HSE06+D3 predicts that AlLuTeS₂ [R-3m] has a formation energy from the elements of -1.47 eV per atom.
r2SCAN meta-GGA predicts that TaNaN₂ [Fd-3m] has a formation energy from the elements of -1.05 eV per atom.
r2SCAN meta-GGA predicts that KNi10Ge5 [P4/m] has a formation energy from the elements of -0.14 eV per atom.
r2SCAN meta-GGA gives Zr₂N₂Te [P6₃/mmc] a formation energy from the elements of -1.66 eV per atom.
r2SCAN+rVV10 predicts that Ca₃TeSe₂ [Immm] has a formation energy from the elements of -2.17 eV per atom.
r2SCAN+rVV10 predicts that BiGa2O3F3 [P31m] has a formation energy from the elements of -2.34 eV per atom.
r2SCAN meta-GGA gives MoWO₆ [P2₁] a formation energy from the elements of -2.19 eV per atom.
DFT (PBEsol) gives AlBe₄CuO₆ [P6₃/mmc] a formation energy from the elements of -2.57 eV per atom.